DFT results

r²SCAN predicts that Hg_Zn at the (111) intrinsic stacking fault in zinc telluride in F-43m, No. 216 (q = 0) has a Q$_{Bader}$(Hg), site nearest the fault plane of 0.17 e, a d$_{min}$(Hg–X) at the site nearest the fault plane, X = any neighboring atom of 2.8 angstrom, a Bader charge of Hg far from the fault of 0.16 e, a shortest interatomic distance to Hg at a site far from the fault of 2.802 angstrom and a relaxation volume at a bulk-like site far from the fault plane of 12.3 Å3. r²SCAN predicts that Hg_Zn at the inversion domain boundary with the IDB* structure on the (10-10) plane in zinc(II) oxide in P6$_3$mc, No. 186 (q = 0) has a Q$_{Bader}$(Hg), site nearest the fault plane of 0.93 e, a d$_{min}$(Hg–X) at the site nearest the fault plane, X = any neighboring atom of 2.174 angstrom, a Bader charge of Hg far from the fault of 0.92 e, a shortest interatomic distance to Hg at a site far from the fault of 2.226 angstrom and a relaxation volume at a bulk-like site far from the fault plane of 9.4 Å3.